First-principles data

crystal	symmetry	case	lab value	method	remark	result
ScGaN2	P4/mmm, No. 123	-	-	DFT-PBEsol	-	frequency of the lowest Γ-point optical mode (negative values denote imaginary frequencies) 102.7 cm⁻¹
Nb2SnO6	R3, No. 146	-	-	RPBE	doubtful: it includes the strain energy of another functional's geometry	formation energy from the elements -2.21 eV/atom
MnCoNiGe	F-43m	on the lattice of MnRhNiGe	-	revPBE	-	density of electronic states g(E) within roughly 0.2 eV on either side of the Fermi level 0.831 states/eV per atom; mean Fermi speed 2.958 10⁵ m/s; spin polarization near the Fermi level -43.19 %; largest on-site spin moment 3.587 μB
GaFeBi2O6	R3, No. 146	-	-	PBE+U	-	electron effective mass m* 2.16 m₀
GaInN2	R-3m, No. 166	-	-	DFT-PBE	-	bulk modulus 178 GPa
3R-WS2	R3m, No. 160	(0001) plane strained biaxially by -0.75%	-	PET-OMat-S+D3(BJ) (machine-learned potential)	-	strain energy Es 1.847 meV atom⁻¹; average in-plane normal stress (+ tensile, − compressive) -2.188 GPa
Ge3Si3N8	P-6	-	-	HSEsol	-	calculated smallest direct gap 4.617 eV
stishovite (SiO2)	P42/mnm	-	a = 4.18, c = 2.65 Å (stishovite, 298 K), density = 4.28 g/cm³ (stishovite, ambient conditions)	DFT-PBEsol	-	a-axis lattice constant 4.195 Å; unit cell dimension c 2.678 Å; ρ 4.234 g cm⁻³; average nearest-neighbour interatomic distance 1.766 Å